DFT results

WSi2 [I4/mmm, #139], B trapped at a vacancy of Si, B with 5 Si and 5 W neighbors / r²SCAN / vibrational energy ħω of B in the fixed host (lowest of three modes) 37 meV / vibrational energy ħω of B in the fixed host (middle of three modes) 39 meV / vibrational energy ħω of B in the fixed host (highest of three modes) 39 meV
TaN [P-6m2, #187], B interstitial, competing low-energy geometry, B–N coordination number 3, d(B–nearest ideal N site) = 1.70 Å / r²SCAN / vibrational energy ħω of B in the fixed host (lowest of three modes) 82 meV / vibrational energy ħω of B in the fixed host (middle of three modes) 86 meV / vibrational energy ħω of B in the fixed host (highest of three modes) 86 meV
CuAl2 [I4/mcm], interstitial B, most stable site, B next to 5 Al and 2 Cu / r²SCAN / vibrational energy ħω of B in the fixed host (lowest of three modes) 45 meV / vibrational energy ħω of B in the fixed host (middle of three modes) 55 meV / vibrational energy ħω of B in the fixed host (highest of three modes) 93 meV
AlRu [Pm-3m, #221], B trapped at a vacancy of Ru, 7 Ru and 1 Al around B, with one Al hop giving V_Al + Al_Ru / r²SCAN / vibrational energy ħω of B in the fixed host (lowest of three modes) 25 meV / vibrational energy ħω of B in the fixed host (middle of three modes) 25 meV / vibrational energy ħω of B in the fixed host (highest of three modes) 48 meV
Ru [P6_3/mmc, #194], B trapped at a vacancy, boron with 8 Ru in its first coordination shell / r²SCAN / vibrational energy ħω of B in the fixed host (lowest of three modes) 14 meV / vibrational energy ħω of B in the fixed host (middle of three modes) 34 meV / vibrational energy ħω of B in the fixed host (highest of three modes) 44 meV